{"formula": "BeH(BH4)", "sg": "#20", "xc": "r²SCAN", "theoretical gravimetric H2 release capacity [%]": 20.27}